Calculations on the gas-phase dissociation FeI(CO)2 → Fe(CO)2 + I with ωB97M-V//ωB97X-D3(BJ) (remark: not checked against measurements) yield a bond dissociation energy at 0 K of 3.03 eV. With r2SCAN + a Boltzmann size-effect model, we obtain for L12 Al3Lu (space group Pm-3m) ((110) top surface, current along [001], single crystal with fully diffuse surfaces) (remark: not checked against measurements; its bulk resistivity comes from a calculation that missed its lab check) a thin-film resistivity at 295 K (5 nm thick) of 22.5 μΩ cm, a thin-film resistivity at 295 K (10 nm thick) of 14.9 μΩ cm and a thin-film resistivity at 295 K (20 nm thick) of 10.8 μΩ cm. With PBE0-D3(BJ), we obtain for gaseous SnBr2 a dipole moment of 2.89 D, a HOMO energy of -7.69 eV, a calculated HOMO-LUMO gap of 4.48 eV, a zero-point energy of 3.4 kJ/mol, a standard entropy at 298 K of 326 J/(mol K) and a harmonic wavenumber of the strongest infrared band of 241 cm-1. With PBEsol on HSE06 geometries, we obtain for a pair made of Hf on the In site and a native O interstitial in ZnGaInO4 (space group P2/m) (Ga and Zn ordered in rows, charge +2, spin 1/2, on the In site with 6 O at a mean 2.19 Å, about Cs symmetry, nucleus: Hf with 7 O at 2.04 to 2.30 Å, part of the defect, 2.3 Å from the atom with the most spin) (remark: the isotropic part lacks core polarization) an isotropic ¹⁷⁷Hf hyperfine coupling a of -6.28 MHz and an axial ¹⁷⁷Hf hyperfine coupling b (A∥ = a + 2b) of -0.60 MHz. Calculations on Cr on the Te site in alpha-TeO2 with DFT-HSE06 (remark: less sure for a partly filled d or f shell; the host's gap may be too narrow; this method missed its lab check) yield a transition level above valence band (-1/-2) of 2.86 eV and a transition level below conduction band (-1/-2) of 1.34 eV. Calculations on adsorbed CF4 on alpha-cristobalite SiO2(101), 4.9 single SiOH/nm² (adsorbed as the whole molecule, 0.61 per square nanometre) with ωB97M-V//r2SCAN+rVV10 (remark: the same calculation in r2SCAN+rVV10 missed its lab check) yield an adsorption energy (negative if bound) of -0.23 eV. With ωB97M-V//ωB97X-D3(BJ), we obtain for H atom loss from gaseous AsHI to form AsI (remark: not checked against measurements) a bond dissociation energy at 0 K of 2.75 eV. Calculations on LaErO3 (4H) (vanishing stress tensor) with DFT (LDA) (remark: not checked against measurements; the 4H hexagonal cell is probably only metastable; the 4H hexagonal cell is partly reconstructed; the 4H hexagonal cell's phonons weren't tested) yield an energy relative to the perovskite phase of 349.2 meV per formula unit. Calculations on the gas-phase dissociative electron attachment e⁻ + MoCp2Me → MoCp2 + CH3⁻ with PBE0-D3(BJ)//ωB97X-D3(BJ) (remark: not checked against measurements) yield a thermochemical threshold energy at 0 K of 1.80 eV. With r2SCAN+rVV10, we obtain for a freestanding (110)-oriented nonpolar Pbcn ZrO2 thin film with a thickness of 4 cation layers (top and bottom surfaces each with 3 H2O added per 39 Å², Miller indices of the 5.0 × 5.6 × 5.2 Å cell) (remark: not checked against measurements; the Pbcn crystal isn't quite a minimum; it may have no barrier to the lower form; only metastable) an energy relative to the bulk monoclinic (P21/c) phase and free H2O at 0 K of 47.1 meV per cation and an energy above the lowest structure found for this film of 59 meV per cation. With HSE06 on r2SCAN geometries, we obtain for an In atom (bonded to 5 O; 3.67 Å from the defect) at an O vacancy holding two H (charge 0; as two H on metals; the missing O was bonded to 2 Ga and 1 Zn; nearest metals Ga at 1.7 Å, Zn at 2.0 Å, Ga at 2.0 Å, Ga at 3.1 Å and In at 3.4 Å) in non-crystalline In–Ga–Zn oxide with [In]:[Ga]:[Zn] = 1:3:2 (remark: such values missed their lab check, which had only other elements; a learned potential made the glass) a quadrupole coupling C_Q of ¹¹⁵In of 239 MHz. With r2SCAN+rVV10, we obtain for Cr single atom on pristine 1H-phase MoTe2 monolayer, free-standing (remark: not checked against measurements; the top is a crossing of two electronic states; assumes that the spin changes freely) a barrier to pass through the sheet from its deepest site of 2.52 eV.